{"compound": "unsupported 7-cation-layer slab model of the (0001) surface of α-Al2O3 (corundum, R-3c)", "system": "indices on the 4.8×4.8×13.0 Å cell, (2×2) cell, no passivation, 2 Ca_Al and 1 V_O per 78 Å² supercell, dopants directly beneath the surface cation layer", "method": "r²SCAN+rVV10", "remark": "not checked against measurements", "mean doping-induced bond-vector change in cation layer 7 from the dopant-side face [Å]": 0.00}